First-principles data

Task: estimate the optB88-vdW//PBE0-D3(BJ) result for the gas-phase reaction Al(CH3CH(CH2)CH3)I2 → AlHI2 + CH3C(CH2)CH3 (remark: the same calculation in ωB97M-V missed its lab check on main-group barriers; the saddle lies below the separated products).
Answer: enthalpy of activation at 298 K for a single step 93.9 kJ/mol